Simulation summary

Within ωB97M-V/SMD//B3LYP-D4 with no outer waters, aqueous [Ce(C4H4O4)(H2O)8]⁺ (capped square antiprismatic, doublet, ligand bound by 1 carboxyl O; ligand, in any protonation state: succinate) is found to have a Wiberg bond order between cerium and the coordinated carboxyl oxygen of 0.44, a smallest WBI between Ce and a coordinated water molecule of 0.27 and a maximum cerium–water bond order (Wiberg) of 0.30.